First-principles data

When Ge2C3 [Cm] is calculated with vdW-DF3-opt1 (remark: doubtful: it includes the strain energy of another functional's geometry), the ΔEf is 0.6 eV per atom.
When a (001)-cut slab of LaAlGe2 (thickness: approx. 7 Å, indexing: ordered cell) is calculated with rMS-RPBEl, the electron work function is 3.4 eV.
We ran DFT-r2SCAN on NaZrS2 [No. 166] and found that its density of states within about 0.2 eV of the Fermi energy is 0.405 states/eV per atom and its average electron speed at the Fermi level is 5.058 10⁵ m/s.
When AgInSe2 [No. 156] is calculated with DFT-PBEsol, the ΔEf is -0.3 eV per atom. Measurements on AgInSe2 (I-42d) find a formation enthalpy of -241.8 kJ/mol.
We ran DFT-r2SCAN on the (110) surface of CoPt2Cu [P4/mmm] (3.8 Å film) and found that its average nearest-neighbor distance is 2.566 Å, its distance between the top and bottom atomic planes of the slab is 1.875 Å and its shortest interatomic distance is 2.550 Å.
When the (11-20) surface plane of Be6NiZn [No. 166] (slab thickness = 9.2 Å) is calculated with HSE12, the theoretical band gap is 0.0 eV.
When the (110) surface plane of InAlBi2 [No. 122] (slab thickness = 4.6 Å) is calculated with rev-vdW-DF2 (remark: doubtful: it includes the strain energy of another functional's geometry), the surface energy σ is 0.4 J m⁻².
When the (010) surface of YAsSe [Pnma] (3.9 Å film) is calculated with vdW-DF, the ionisation energy is 5.1 eV.